Computed values

[optPBE-vdW] MgSnIn4Se8 [R3m], neutral Mg-on-In antisite (4-fold site), 28-atom cell, from the pure elements (remark: doubtful: it includes the strain energy of another functional's geometry): formation energy = -1.78 eV
[HISS] Au8Sb, (110) film, about 13 Å thick, with Pd for the outermost Au: calculated band gap = 0.00 eV
[r2SCAN meta-GGA] Ba2TiS3Se [Immm, No. 71], (010) slab, 9.8 Å thick: ionization potential = 4.50 eV
[HSE06 hybrid DFT] WMoPtAl9 [P312, No. 149], neutral W-on-Al antisite (W_Al) (site 2 of 4), periodic cell with 36 atoms: density of states within about 0.4 eV of the Fermi level = 0.373 states/eV per atom
[r²SCAN+SOC] ZrTaSe4 [P-3m1, No. 164], S dopant on a Se site (S_Se) (next to 3 Ta), site fraction 1/16: density of states within about 0.4 eV of the Fermi level = 0.360 states/eV per atom
[DFT (PBEsol)] Ti4AuAsN2 [P-6m2, No. 187], Ge dopant on an As site (Ge_As), site fraction 1/4: density of states within about 0.4 eV of the Fermi level = 0.565 states/eV per atom
[PBEsol+D3(BJ)] ordered HgS0.5Te0.5 [I-42d, No. 122], (110) slab, 8.8 Å thick (remark: doubtful: it includes the strain energy of another functional's geometry): surface energy = 0.48 J/m2
[mBEEF] Cu2ZnSiSe3Te [Cm], neutral Se vacancy (site 1 of 2), 32-atom cell, from the pure elements (remark: doubtful: it includes the strain energy of another functional's geometry): formation energy = 2.54 eV
[HSE06 hybrid DFT] SnGeO3 [R-3, No. 148], 2D sheet, 2-layer slab: electron affinity = 2.27 eV
[r2SCAN meta-GGA] In2GaAl2As5 [Imm2, No. 44], (010) slab, 4.1 Å thick: surface energy = 0.57 J/m2
[DFT (PBEsol)] Pb3ZnSTe3 [Amm2, No. 38], (010) slab, 11.8 Å thick: electron affinity = 3.75 eV
[DFT (PBEsol)] Cd4Zn2S5Te [P3m1, No. 156], neutral missing S atom (v_S) (site 2 of 5), 36 atoms per supercell, pure elements as reference: formation energy = 2.75 eV
[r²SCAN+rVV10] Ca2MnI6 [P-31m, No. 162], 2D sheet, layer number N = 1: electron affinity = 3.45 eV
[WC] Mg4Pt2GaGe, (11-20) film, about 11 Å thick (on the ordered crystal's own axes), with Hg for the outermost Mg: work function = 3.90 eV
[HSE06 hybrid DFT] lead zirconate [Imma, No. 74], neutral O self-interstitial (O_i), 30 atoms per supercell, pure elements as reference: formation energy = 3.45 eV
[HSE12] Ta2GaC MAX phase [P63/mmc, No. 194], Sn dopant on a Ga site (Sn_Ga), site fraction 1/8: density of states within about 0.4 eV of the Fermi level = 0.274 states/eV per atom